Simulation summary

## c-BN(001) contacted by ScGa
r2SCAN results
energy per unit interface area: 1.46 J/m2

## Cd2SeTe(110) contacted by Ti2Ga3
r2SCAN results
energy per unit interface area: 0.75 J/m2

## BAs(001) contacted by TiSi2
r2SCAN results
energy per unit interface area: 1.25 J/m2

## ZnTe(110) contacted by Sm
r2SCAN results
energy per unit interface area: -1.90 J/m2

## GaP(001) contacted by Pt3Pb
r2SCAN results
energy per unit interface area: -0.44 J/m2

## c-BN(001) contacted by Ni5Ga3
r2SCAN results
energy per unit interface area: 4.63 J/m2

## BP(001) contacted by Nb
r2SCAN results
energy per unit interface area: 0.34 J/m2

## Ge(110) contacted by K
r2SCAN results
energy per unit interface area: 0.17 J/m2

## AlN(0001) contacted by TiP
r2SCAN results
energy per unit interface area: 2.15 J/m2

## Ge(110) contacted by ZrRu
r2SCAN results
energy per unit interface area: 0.46 J/m2

## α-Ga2O3(11-20) contacted by Ni2Ge
r2SCAN results
energy per unit interface area: 2.05 J/m2

## SiGe(110) contacted by Zn
r2SCAN results
energy per unit interface area: 0.84 J/m2

## H-terminated diamond(001) contacted by ZrAg
r2SCAN results
energy per unit interface area: 1.44 J/m2

## 4H-SiC(000-1) contacted by Ta5Si3
r2SCAN results
energy per unit interface area: 2.57 J/m2

## Si(001) contacted by PdSi, with Au segregated at the interface
r2SCAN results
energy per unit interface area: 0.94 J/m2

## c-BN(001) contacted by RhO2
r2SCAN results
energy per unit interface area: -2.29 J/m2